Computed values

CuInSn2P4 in I-4, +1.2% uniaxial strain along [001]
functional: PBEsol
mean transverse strain ε_trans: -0.423 %

RhCo3 in P-6m2, +2.4% uniaxial strain along [0001]
functional: PBEsol
mean transverse strain ε_trans: -0.505 %

L11 NiCu, -1.6% uniaxial strain along [1-100]
functional: LDA
remark: doubtful
mean transverse strain ε_trans: 0.535 %

MnCoNi6 in P4/mmm, +1% uniaxial strain along [001]
functional: PBEsol
mean transverse strain ε_trans: -0.362 %

trigonal Te in P3221, -0.8% uniaxial strain along [11-20]
functional: PBEsol
mean transverse strain ε_trans: 0.207 %

chalcopyrite copper gallium diselenide in I-42d, +1% uniaxial strain along [110]
functional: PBEsol
mean transverse strain ε_trans: -0.300 %

WMoN2 in P-3m1, +0.5% uniaxial strain along [0001]
functional: PBEsol
mean transverse strain ε_trans: -0.141 %

GaAlO3 in R-3, +2.4% uniaxial strain along [0001]
functional: PBE
mean transverse strain ε_trans: -0.458 %